First-principles data

1. ordered Si<sub>0.5</sub>Ge<sub>0.4</sub>Sn<sub>0.1</sub> (No. 5), neutral antisite tin on the silicon sublattice (Sn<sub>Si</sub>) (next to 1 Ge, 2 Si and 1 Sn), 40-atom cell, chemical potentials of the pure elements: PET-OMat-S (machine-learned potential) energy of formation 0.37 eV
2. vanadium(III) chloride (No. 162), neutral copper interstitial defect (Cu<sub>i</sub>), V-rich limit, 24-atom supercell: r2SCAN+D3(BJ) energy of formation 0.31 eV
3. SrGa<sub>2</sub>Al<sub>6</sub> (No. 123), neutral antisite aluminum on the gallium sublattice (Al<sub>Ga</sub>), 36-atom cell, chemical potentials of the pure elements: WC (remark: doubtful: it includes the strain energy of another functional's geometry) energy of formation 0.45 eV
4. Pb<sub>6</sub>CdSnS<sub>8</sub> (No. 10), neutral lead vacancy (V<sub>Pb</sub>) (site 1 of 4), 32-atom cell, chemical potentials of the pure elements: r²SCAN energy of formation 1.22 eV